DFT results

compound, space group, system, method, remark, result
ordered Mg0.5Zn0.5GeO2, "Cm, No. 8", -, DFT (PBE), -, mh* (harmonic average over directions) 0.804 m₀
ordered W0.5Mo0.5Se1.75Te0.25, "P3m1, No. 156", +3% biaxial strain parallel to (0001), PBE+D3(BJ), -, mh* (harmonic average over directions) 0.924 m₀; E_strain 23.09 meV per atom; mean in-plane stress (negative in compression) 5.871 GPa
potassium hexachlorotitanate(IV) (K2TiCl6), "P21/c, No. 14", at the lattice parameters of K2SnCl6, DFT-LDA, doubtful, mh* (harmonic average over directions) 2.893 m₀
NbTa2K3O9, "P4/mmm, No. 123", -, vdW-DF, doubtful, mh* (harmonic average over directions) 1.523 m₀
TiZr2GeO8, "Cm, No. 8", at 10 GPa, r2SCAN meta-GGA, doubtful, mh* (harmonic average over directions) 6.856 m₀
W3MoO12, Amm2, +2.4% uniaxial strain along [010], r2SCAN meta-GGA, doubtful, mh* (harmonic average over directions) 1.621 m₀; E_strain 5.545 meV per atom
Rh2O3(II)-type diindium trioxide, -, +1% biaxial strain parallel to (001), DFT-LDA, doubtful, mh* (harmonic average over directions) 2.227 m₀
anhydrous lithium hydroxide (LiOH), "P4/nmm, No. 129", -, DFT-LDA, -, mh* (harmonic average over directions) 1.667 m₀
Ta3VO10, Pmm2, -, PBE+U, doubtful, mh* (harmonic average over directions) 2.311 m₀
YSc3AlN5, Cm, -, MS2, -, mh* (harmonic average over directions) 0.445 m₀
Na2Rb2PBr, "P4mm, No. 99", -, DFT (PBE), doubtful: the gap is so narrow that the bands may be inverted, mh* (harmonic average over directions) 0.288 m₀
ZrSSe, -, free-standing 2D crystal, DFT-LDA, -, mh* (harmonic average over directions) 0.170 m₀